Simulation summary

Formula & Symmetry & System & Method & Remark & Result \\
\hline
LuHOSe & P2₁/m & - & r²SCAN & - & shear modulus (Hill average) 34.78 GPa; Young's modulus (Hill average) 90.39 GPa; Poisson's ratio (Hill average) 0.299; longitudinal speed of sound in a polycrystal 4.144 km/s; transverse speed of sound in a polycrystal 2.218 km/s \\
intermetallic Ni₃Co₄Pt₃ & P3m1 & - & MACE-MPA-0 (machine-learned potential) & - & shear modulus (Hill average) 93.88 GPa; Young's modulus (Hill average) 245.9 GPa; elastic constant C11 375.7 GPa; elastic constant C12 171.6 GPa; elastic constant C13 128.3 GPa; elastic constant C33 339.3 GPa \\
intermetallic Nb₃Ti₂Mo₂ & R3̄m & - & PET-OMat-S (machine-learned potential) & - & shear modulus (Hill average) 26.88 GPa; Young's modulus (Hill average) 76.42 GPa; elastic constant C11 195.7 GPa; elastic constant C12 147.7 GPa; elastic constant C13 139.4 GPa; elastic constant C33 222.1 GPa \\
intermetallic Pt₅Rh₃ & R3̄m & - & MACE-MPA-0 (machine-learned potential) & - & shear modulus (Hill average) 86.39 GPa; Young's modulus (Hill average) 232.3 GPa; elastic constant C11 380.0 GPa; elastic constant C12 192.8 GPa; elastic constant C13 177.4 GPa; elastic constant C33 390.9 GPa \\
strontium aluminum silicide (Sr₄Al₅Si) & Amm2 & - & SevenNet-0 (machine-learned potential) & - & shear modulus (Hill average) 13.47 GPa; Young's modulus (Hill average) 35.69 GPa; Poisson's ratio (Hill average) 0.325; longitudinal speed of sound in a polycrystal 4.238 km/s; transverse speed of sound in a polycrystal 2.159 km/s; elastic Debye temperature 233.1 K \\
intermetallic RuNiCo₆ & Pmm2 & - & MACE-MPA-0 (machine-learned potential) & - & shear modulus (Hill average) 97.66 GPa; Young's modulus (Hill average) 253.9 GPa; Poisson's ratio (Hill average) 0.300; longitudinal speed of sound in a polycrystal 6.025 km/s; transverse speed of sound in a polycrystal 3.221 km/s; elastic Debye temperature 477.1 K \\
nickel lead germanide (Ni₅PbGe) & P4/mmm & with the lattice vectors of Pt₅PbGe & MACE-MPA-0 (machine-learned potential) & - & shear modulus (Hill average) 10.90 GPa; Young's modulus (Hill average) 29.35 GPa; elastic constant C11 60.90 GPa; elastic constant C12 22.05 GPa; elastic constant C13 22.74 GPa; elastic constant C33 37.09 GPa \\
niobium nickel antimonide (Nb₂NiSb) & P2₁/m & - & PET-OMat-S (machine-learned potential) & - & shear modulus (Hill average) 45.94 GPa; Young's modulus (Hill average) 125.8 GPa; Poisson's ratio (Hill average) 0.369; longitudinal speed of sound in a polycrystal 5.049 km/s; transverse speed of sound in a polycrystal 2.300 km/s; elastic Debye temperature 297.2 K \\
Rb2AlF6 & P-3m1 & at 15 GPa & PET-MAD-S 1.6 (machine-learned potential) & - & shear modulus (Hill average) 34.19 GPa; Young's modulus (Hill average) 92.50 GPa; elastic constant C11 147.7 GPa; elastic constant C12 81.82 GPa; elastic constant C13 84.59 GPa; elastic constant C33 145.0 GPa \\
SbGaCl6 & R-3 & - & SevenNet-0 (machine-learned potential) & - & shear modulus (Hill average) 14.79 GPa; Young's modulus (Hill average) 33.80 GPa; elastic constant C11 30.99 GPa; elastic constant C12 -0.86 GPa; elastic constant C13 11.33 GPa; elastic constant C33 45.70 GPa \\
MgPb₃Se₂Te₂ & Cmmm & - & MACE-MPA-0 (machine-learned potential) & - & shear modulus (Hill average) 21.33 GPa; Young's modulus (Hill average) 54.95 GPa; Poisson's ratio (Hill average) 0.288; longitudinal speed of sound in a polycrystal 3.165 km/s; transverse speed of sound in a polycrystal 1.727 km/s; elastic Debye temperature 183.1 K \\
tungsten gallium carbide (W₂GaC) & P6₃/mmc & with the lattice vectors of Cr₂GaC & SevenNet-0 (machine-learned potential) & - & shear modulus (Hill average) 95.74 GPa; Young's modulus (Hill average) 274.1 GPa; elastic constant C11 859.9 GPa; elastic constant C12 670.4 GPa; elastic constant C13 639.0 GPa; elastic constant C33 641.7 GPa \\
intermetallic Ti₃Ag₂ & I4/mmm & - & PET-OMat-S (machine-learned potential) & - & shear modulus (Hill average) 31.41 GPa; Young's modulus (Hill average) 85.55 GPa; elastic constant C11 118.9 GPa; elastic constant C12 100.3 GPa; elastic constant C13 96.18 GPa; elastic constant C33 108.8 GPa \\
YAuSi & P63/mmc & on the lattice of YCuSi & PET-OMat-S (machine-learned potential) & - & shear modulus (Hill average) 69.07 GPa; Young's modulus (Hill average) 180.6 GPa; elastic constant C11 296.5 GPa; elastic constant C12 149.6 GPa; elastic constant C13 107.3 GPa; elastic constant C33 167.7 GPa \\
intermetallic Co₃Pd₂Ni₃ & P3m1 & - & MACE-MPA-0 (machine-learned potential) & - & shear modulus (Hill average) 83.08 GPa; Young's modulus (Hill average) 217.8 GPa; elastic constant C11 324.2 GPa; elastic constant C12 160.9 GPa; elastic constant C13 106.7 GPa; elastic constant C33 334.8 GPa \\
strontium copper magnesium fluoride (SrCuMg₂F₈) & Cmmm & - & MACE-MPA-0 (machine-learned potential) & - & shear modulus (Hill average) 29.72 GPa; Young's modulus (Hill average) 77.40 GPa; Poisson's ratio (Hill average) 0.302; longitudinal speed of sound in a polycrystal 5.443 km/s; transverse speed of sound in a polycrystal 2.897 km/s; elastic Debye temperature 402.3 K \\
intermetallic AgCu & P2₁/m & - & MACE-MPA-0 (machine-learned potential) & - & shear modulus (Hill average) 30.22 GPa; Young's modulus (Hill average) 82.30 GPa; Poisson's ratio (Hill average) 0.362; longitudinal speed of sound in a polycrystal 3.849 km/s; transverse speed of sound in a polycrystal 1.792 km/s; elastic Debye temperature 242.9 K \\
Ba₄SiBr₄ & C2/m & - & PET-MAD-S 1.6 (machine-learned potential) & - & shear modulus (Hill average) 7.23 GPa; Young's modulus (Hill average) 18.70 GPa; Poisson's ratio (Hill average) 0.294; longitudinal speed of sound in a polycrystal 2.561 km/s; transverse speed of sound in a polycrystal 1.384 km/s; elastic Debye temperature 130.4 K \\
double perovskite Ba2MgWO6 & Fm-3m & - & PBEsol & - & shear modulus (Hill average) 81.88 GPa; Young's modulus (Hill average) 204.6 GPa; Poisson's ratio (Hill average) 0.249; longitudinal speed of sound in a polycrystal 5.792 km/s; transverse speed of sound in a polycrystal 3.347 km/s \\
Cd₂Mg₄Se₃Te₃ & P3m1 & - & PET-OMat-S (machine-learned potential) & - & shear modulus (Hill average) 13.86 GPa; Young's modulus (Hill average) 37.14 GPa; elastic constant C11 60.31 GPa; elastic constant C12 29.10 GPa; elastic constant C13 25.78 GPa; elastic constant C33 66.15 GPa \\
CuAu-ordered In₀.₅Ga₀.₅Sb & - & - & SevenNet-l3i5 (machine-learned potential) & - & shear modulus (Hill average) 14.84 GPa; Young's modulus (Hill average) 38.64 GPa; elastic constant C11 56.30 GPa; elastic constant C12 17.95 GPa; elastic constant C13 24.38 GPa; elastic constant C33 46.16 GPa \\
intermetallic Co₇Pb & I4/mmm & - & r²SCAN & doubtful & shear modulus (Hill average) 70.07 GPa; Young's modulus (Hill average) 182.6 GPa; elastic constant C11 212.8 GPa; elastic constant C12 122.8 GPa; elastic constant C13 130.7 GPa; elastic constant C33 197.4 GPa \\
calcium aluminum oxide (Ca₆Al₂O) & Fm3̄m & - & SevenNet-l3i5 (machine-learned potential) & - & shear modulus (Hill average) 15.16 GPa; Young's modulus (Hill average) 39.27 GPa; elastic constant C11 43.79 GPa; elastic constant C12 26.17 GPa; elastic constant C44 21.79 GPa; Poisson's ratio (Hill average) 0.296 \\
intermetallic RuFeZn₄ & Pmmm & - & SevenNet-0 (machine-learned potential) & - & shear modulus (Hill average) 17.98 GPa; Young's modulus (Hill average) 50.99 GPa; Poisson's ratio (Hill average) 0.418; longitudinal speed of sound in a polycrystal 3.924 km/s; transverse speed of sound in a polycrystal 1.476 km/s; elastic Debye temperature 206.8 K \\